Task: estimate the harmonic transition-state theory on r2SCAN+rVV10//rev-vdW-DF2 result for Ni(CH2CHCH2)2* → Ni(CH2CHCH2)(CH2CCH2)* + H* on the Si-terminated NiSi2(111) surface with 5.2 CH2CHCH2/nm² preadsorbed (slab area 1.15 × 10⁻¹⁴ cm² per cell) (remark: the same calculation in rev-vdW-DF2 missed its lab check on clean surfaces' barriers; the surface itself rearranges; it may split as it lands; the layer has a lower arrangement that the search missed; the search may have missed a lower arrangement of the layer; may be too fast, as any rise to the separated fragments isn't counted).
Answer: base-10 logarithm of the forward reaction rate constant in s⁻¹ at 200 °C -12.6, base-10 logarithm of the forward reaction rate constant in s⁻¹ at 300 °C -8.4 and base-10 logarithm of the forward reaction rate constant in s⁻¹ at 400 °C -5.5

Task: estimate the r2SCAN on HSE06 geometries result for the (C_N–Hf_Al) defect complex in AlN (charge -1, spin 1/2, about Cs symmetry, nucleus: Hf with 1 C at 2.05 Å and 3 N at 2.06 to 2.14 Å, part of the defect and with the most spin) (remark: hardly checked against measurements for such a metal; the orbital term is left out, and may be large; the isotropic part lacks core polarization).
Answer: A_iso(¹⁷⁷Hf) 95.7 MHz and dipolar ¹⁷⁷Hf hyperfine coupling constant T (A∥ = a_iso + 2T) 22.3 MHz

Task: estimate the G0W0@ωB97X-D3(BJ)//ωB97X-D3(BJ) result for gaseous Mo(CO)2(PMe3) (name: dicarbonyl(trimethylphosphine)molybdenum) (remark: not checked against measurements).
Answer: IE of occupied level 1, numbered from the top with degenerate levels merged 6.8 eV, IE of occupied level 2, numbered from the top with degenerate levels merged 7.2 eV, IE of occupied level 3, numbered from the top with degenerate levels merged 10.1 eV, IE of occupied level 4, numbered from the top with degenerate levels merged 12.0 eV, IE of occupied level 5, numbered from the top with degenerate levels merged 13.0 eV and IE of occupied level 6, numbered from the top with degenerate levels merged 13.4 eV

Task: estimate the HSE06 ΔSCF on r2SCAN+rVV10 geometries result for a C atom (in CH3; bonded to 3 H, and to Zn of the surface) of the adsorbed product of the step AlMe2(OiPr) → AlMe(OiPr)* + Me* on bare wurtzite ZnO(10-10) (coverage 0.75 per nm²) (remark: not checked against measurements; the product may have lower forms).
Answer: C 1s core-level shift with respect to C bound to 3 H and Al in gaseous dimethylaluminum isopropoxide -1.82 eV

Task: estimate the r2SCAN molecular dynamics result for the recoil ejection of H2O from the surface of surface of amorphous HfO2, initially bare, with 5.0 HBr per nm² added (one run with H2O recoiling as a unit at an initial 4.162 eV along the outward normal, bound to the surface by 1 O–Hf bond, its O starting 3.60 Å below the uppermost atom, 1.19 nm² supercell at 0 K) (remark: may be off, as the trajectory didn't conserve energy well; a learned potential made the glass).
Answer: largest substrate-atom displacement u_max at the instant the emitted H2O gets clear 1.34 Å

Q: What does ωB97X-D3(BJ) give for the gas-phase abstraction by CF3 from Al(CH3CH(CH3)O)(CH3)2, giving Al(CH3CH(CH2)O)(CH3)2 + CHF3?
A: The Hirshfeld charge q(Al) in the first product is 0.60 e, the C-H bond length in the second product (bond formed by the reaction) is 1.10 Å, the C–H Mayer bond order in the second product (new bond) is 0.99 and the partial atomic charge of carbon in the second product (Hirshfeld method) is 0.21 e.

Task: estimate the rev-vdW-DF2 result for the dissociation of adsorbed Si3H8 into adsorbed SiH3SiHSiH3 and H on the I-covered, Si-terminated Mo3Si(110) surface (5.9 I nm⁻²) (slab area 1.35 × 10⁻¹⁴ cm² per cell) (remark: this method missed its lab check on clean surfaces' barriers; it may split as it lands; the layer rearranges into a higher form than its reference, and a lower one may exist).
Answer: activation energy from the adsorbed reactant 1.04 eV

Task: estimate the HSE06 on r2SCAN geometries result for an O atom (bonded to 2 In and 2 Zn; 3.44 Å from the defect) at interstitial H (charge +1; as a hydroxyl; nearest metals Zn at 2.3 Å, Zn at 2.5 Å, In at 2.8 Å, In at 2.8 Å and In at 3.0 Å) in amorphous In-Zn oxide (In:Zn = 1:3) (remark: such values missed their lab check; a learned potential made the glass; includes a lasting rearrangement of the glass; the sign means little, as η is near 1).
Answer: ¹⁷O quadrupolar coupling constant C_Q -1.39 MHz

Q: What does PBEsol on HSE06 geometries give for Cr_Ge in rutile GeO2 (charge 0, spin 1, about D2h symmetry, nucleus: Ge with 6 O at 1.86 to 1.91 Å, 2.87 Å from the atom with the most spin, mean of 2 alike) (remark: the isotropic part lacks core polarization)?
A: The isotropic ⁷³Ge hyperfine constant is -15.9 MHz and the ⁷³Ge anisotropic hf coupling A_aniso (A∥ = A_iso + 2A_aniso) is -0.32 MHz.

Task: estimate the LDA result for a bilayer of GaSe-type GaInSe2 (Se-In-Ga-Se from the bottom) on GaSe-type GaInSe2 (Se-Ga-In-Se from the bottom) in AbbA BccB stacking (stacking listed bottom to top, anions in uppercase) (remark: not checked against measurements).
Answer: vertical separation between the closest atomic planes of neighboring layers 2.953 Å, Δφ (electrostatic potential in vacuum, above minus below) -16.3 mV, interlayer shear phonon frequency with the layers treated as rigid 13.3 cm^-1, interlayer breathing mode of rigid layers 24.7 cm^-1 and ΔV (electrostatic potential averaged over atomic sites, top layer − bottom layer) -17.8 mV

Task: estimate the r2SCAN molecular dynamics result for the recoil ejection of F from the surface of surface obtained by adding 1.3 F atoms per nm² to bare Ru(0001) (F recoil perpendicular to and away from the surface, outermost site, 3 F–Ru surface bonds, cell area 0.76 nm², 0 K) (remark: not checked against measurements; the fragment may still share charge with the slab where its flight was stopped).
Answer: estimated final outward KE of ejected F following a recoil of 4.323 eV 0.11 eV

Task: estimate the PBE0-D3(BJ)/SMD//B3LYP-D4 result for the breaking of the boron–oxygen bond of B(OH)2–OSi(OH)3, a molecular model of borosilicate glass, by the F⁻ anion in water (6 additional explicit water molecules, 1 M etchant, associative mechanism) (remark: this method missed its lab check).
Answer: largest free energy barrier at 25 °C measured from the reactants or any preceding minimum 54.4 kJ mol⁻¹ and common logarithm of the transition-state theory (TST) rate per bond per second in 1 molar etchant at 25 °C 3.3

Q: What does r²SCAN give for H_i in a-In-Sn-O (In:Sn = 1:1) (in charge state +1, bonded as H–O(In)2 with O–In distances 2.16, 2.16 Å, next O 1.63 Å from H) (remark: a learned potential made the glass; this method's wavenumbers just missed their lab check)?
A: The calculated harmonic O-H stretch frequency is 3010 cm^-1, the R_O-H is 0.999 Å and the H Bader charge is 0.61 e.

Task: estimate the PBEsol on HSE06 geometries result for the (Hf_La–Y_La) defect complex in A-La2O3 (charge 0, spin 1/2, about C1 symmetry, nucleus: Hf with 6 O at 2.10 to 2.16 Å, part of the defect, 3.78 Å from the atom with the most spin) (remark: the isotropic part lacks core polarization).
Answer: A_iso(¹⁷⁷Hf) 15.0 MHz and dipolar ¹⁷⁷Hf hyperfine coupling constant T (A∥ = a_iso + 2T) 0.23 MHz

Task: estimate the rev-vdW-DF2 result for scission of surface-bound SiH(CH3)3 into surface-bound SiH(CH3)2 and CH3 on Ir(111) predosed with F to 11.6 atoms/nm² (slab area 1.03 × 10⁻¹⁴ cm² per cell) (remark: this method missed its lab check on clean surfaces' barriers; only an estimate, as no saddle converged; the clean surface's value is doubtful; it binds differently on the clean surface).
Answer: difference in gas-referenced transition-state energy between the covered and clean surfaces (covered − clean) -2.24 eV

Q: What does HSE06 give for F on O's site next to Mg on Hf's site in HfZrO4 in Pc (polar orthorhombic phase, Hf and Zr in alternate (001) planes, charge 0, spin 1/2, on the O site with 1 Hf and 2 Zr at a mean 2.11 Å, about C1 symmetry, nucleus: O with 2 Zr at 2.05 to 2.15 Å and 1 Hf at 2.13 Å, 2.78 Å from the atom with the most spin) (remark: this charge is never the stable one)?
A: The N_p↑ − N_p↓ in the atom's PAW sphere is 0.019 electrons.

Task: estimate the rev-vdW-DF2 result for the reaction W((CH3)3CN)2(N(CH3)2)2* → W((CH3)3CN)2(N(CH3)2)* + N(CH3)2* on Si-terminated tetragonal WSi2(112) (remark: this method puts whole depositions too far uphill).
Answer: reaction energy relative to isolated adsorbed species, without coadsorbate interactions -1.16 eV

Task: estimate the PBEsol on HSE06 geometries result for Rh_i in beta-N4Si3 (charge 0, spin 1/2, about C1 symmetry, nucleus: Si with 4 N at 1.74 to 1.76 Å, 2.52 Å from the atom with the most spin).
Answer: spin-up minus spin-down electron count in the atom's Voronoi cell -0.005 electrons

Task: estimate the PBEsol result for the band of the O-H stretch of OH bonded to Si (2 modes per cell) at the reacting site after the step O-H* + O-HfBr3* → (O)2HfBr2* + HBr (earlier: HfBr4 binds at O-H and loses Br as HBr) on amorphous SiO2 with 4.1 OH per nm² (1.5 nm² cell) (remark: not checked against measurements; one small patch, and a learned potential made the glass; the product may have lower forms; rough, from few k-points).
Answer: in-plane IR intensity per cell (x + y) 400 km/mol

Q: What does RPBE give for a single Au atom adsorbed on the Ti(0001) surface at a biaxial tensile strain of 3% (remark: the same calculation in r2SCAN+rVV10 missed its lab check on metal adatoms)?
A: The adatom adsorption energy, E_ads = E(slab+atom) − E(slab) − E(atom) is -3.641 eV.

Q: What does r²SCAN give for C at the Σ17 [001] (530) STGB in W (bcc) (solute coverage of 1.14 nm⁻²) (remark: this method missed its lab check)?
A: The E_seg at the most stable site (reference: most stable site in bulk W, negative = bound) is -2.83 eV.

Task: estimate the r²SCAN result for the (B_Si–N_O) defect complex in sinoite (N2OSi2) (charge +2, C1 symmetry, local vibrational mode: the highest of 2, shared by the defect's B and N) (remark: its lab check passed, but had no case like this; the ground state's spin is unsure).
Answer: harmonic wavenumber shift Δν for ¹⁵N-for-¹⁴N substitution at the defect's nitrogen atom -4.9 cm^-1, Δω_harm (¹¹B→¹⁰B at defect B) 39.9 cm^-1 and Δω_harm (¹⁴N → ¹⁵N at an N site 1.38 Å from the defect B) -10.7 cm^-1

Q: What does HSE06 ΔSCF on r2SCAN geometries give for a Zn atom (with a share of the trapped electrons; neighbours O at 1.95, 1.95 and 2.03 Å; nearest metal Zn at 2.69 Å; 2.57 Å from the defect) at interstitial H (charge -1; as a hydroxyl; nearest metals Zn at 2.4 Å, Zn at 2.6 Å, Zn at 2.7 Å, Zn at 2.9 Å and Zn at 3.0 Å) in amorphous indium zinc oxide with an atomic In:Zn ratio of 1:5 (remark: not checked against measurements; a learned potential made the glass; it may ionize in a larger cell; metals trap two of the electrons, and in HSE06 such forms are almost never as stable as charge +1; without the cell's charged background, about 0.2 eV higher per unit of positive charge)?
A: The Zn 2p XPS binding energy shift vs. the mean over Zn atoms in the defect-free film is -0.42 eV.

Q: What does optB86b-vdW on r2SCAN geometries give for La migration by the vacancy mechanism in IrAl in Pm-3m (on Al's site, paired with a vacancy of Al) (remark: the same calculation in r2SCAN missed its lab check; an upper bound)?
A: The activation energy for diffusion with a frozen-in vacancy concentration is 1.75 eV.

Q: What does HSE06 at r2SCAN's lattice give for Ga on Al's site next to Si on Al's site in θ-Al2O3 in C2/m (charge +1, C1 symmetry, atom: the defect's Si, with 4 O as neighbours)?
A: The highest single-atom vibrational wavenumber with all other atoms frozen is 688 cm^-1.

Q: What does ωB97M-V/SMD//B3LYP-D4 give for the aqueous cleavage of the Si-N bond of SiF3-NHBH2 (a cluster model of SiBN) by OH⁻ (3 further explicit waters, etchant at 1 mol/L, associative path) (remark: this method missed its lab check; the change with temperature is unreliable; ωB97M-V's Si-N barriers are far below those from measured etch rates)?
A: The largest free energy barrier at 80 °C measured from the reactants or any preceding minimum is 100.0 kJ mol⁻¹ and the common logarithm of the transition-state theory (TST) rate per bond per second in 1 molar etchant at 80 °C is -1.9.

Task: estimate the RPBE+D4 result for Cl diffusion along the coincidence interface of Ir(111) with two sheets of graphene (matched at 13:16 surface cells, rotated by 13.9°, graphene strained by -0.5% and -0.5%) (remark: the same calculation in r2SCAN missed its lab check; an idealized interface; its electronic state is unsure; its dispersion energy is unsure).
Answer: activation enthalpy of diffusion in the [-101] direction, including any defect formation enthalpy 0.59 eV, activation enthalpy of diffusion in the [1-21] direction, including any defect formation enthalpy 0.59 eV, activation energy difference relative to bulk diffusion, along the easiest direction -3.60 eV and Q_gb,min − Q_bulk + E_seg -8.08 eV

Q: What does B2GP-PLYP-D3(BJ)//ωB97X-D3(BJ) give for the gas-phase dissociation ScCp2Br → ScCp2 + Br (remark: not checked against measurements)?
A: The BDE(0 K) is 4.56 eV.

Task: estimate the r2SCAN on HSE06 geometries result for the (P_Si–Ti_Hf) defect complex in HfO4Si in #141 (charge 0, spin 1/2, about C2v symmetry, nucleus: P with 4 O at 1.52 to 1.56 Å, part of the defect, 3.22 Å from the atom with the most spin).
Answer: spin-up minus spin-down electron count in the atom's Voronoi cell 0.002 electrons

Task: estimate the PBEsol on r2SCAN geometries result for iridium interstitial in amorphous Nb2O5 (mean over the most stable site of each cell) (remark: not checked against measurements; a learned potential made the glass).
Answer: (3+/+) CTL above the VBM 1.77 eV

Task: estimate the r²SCAN result for dissolved Rh in Mo2C in Pbcn (rich limits set by the pure elements or spontaneous vacancies, ignoring other compounds) (remark: this method missed its lab check).
Answer: equilibrium activation energy Q for diffusion via Mo vacancies in the Mo-rich limit, measured from its lowest-energy site 4.85 eV and activation energy for Mo-vacancy-mediated diffusion at equilibrium under C-rich conditions, referenced to the most stable site 4.60 eV

Task: estimate the RPBE//rev-vdW-DF2 result for Hacac adsorbed on Al/Cu-terminated η2-CuAl(001) (axes b < c < a) (Hacac: acetylacetone (enol)) (remark: the same calculation in rev-vdW-DF2 missed its lab check on binding energies).
Answer: G_ads (harmonic), 10 Pa, 200 °C 0.47 eV, G_ads (harmonic), 10 Pa, 300 °C 0.78 eV and G_ads (harmonic), 10 Pa, 400 °C 1.09 eV